Simulation summary

DFT (r2SCAN) gives YbNiC2 (Amm2) a mean imaginary part of the interband dielectric function from 800 to 2500 nm of 8.8. DFT (r2SCAN) gives Sr2Zn4SnSi3 (#115) a mean imaginary part of the interband dielectric function from 800 to 2500 nm of 17. DFT (r2SCAN) predicts that Sr2Ga3Si2 (C2/m) has a mean imaginary part of the interband dielectric function from 800 to 2500 nm of 20. DFT (r2SCAN) gives LaPd2GeP (#107) a mean imaginary part of the interband dielectric function from 800 to 2500 nm of 20. DFT (r2SCAN) gives TbNiGe3 (#65) a mean imaginary part of the interband dielectric function from 800 to 2500 nm of 25. r²SCAN+rVV10 predicts that In2BiTe (R-3m) has a mean imaginary part of the interband dielectric function from 800 to 2500 nm of 17. DFT (r2SCAN) gives ZrNi3Ga2 (#194) a mean imaginary part of the interband dielectric function from 800 to 2500 nm of 32. DFT (r2SCAN) gives BaV2As2 (#139) a mean imaginary part of the interband dielectric function from 800 to 2500 nm of 12.